Computed values

Calculations on Sr2CuO2Cl2 (No. 139) with r2SCAN yield an electron effective mass of 1.10 m₀.
Calculations on Mn2O(BO3) (P21/c) with r2SCAN+U yield an electron effective mass of 13.00 m₀.